Calculated properties

At the r2SCAN level, tetragonal NiCo₃Fe₄ [P4/mmm] shows a K0 of 196 GPa.

According to r2SCAN, the (0001) surface of FrK2As [P-3m1] has a surface energy γ of 0.1 J m⁻².

According to r2SCAN, the tetragonal Au₂CrV₄Nb (102) surface [P4̄m2] has a surface energy γ of 2.2 J m⁻².

According to r2SCAN+rVV10, monoclinic IrPdZn₂S₅ [Pm] has a volume per atom of 18 Å^3/atom.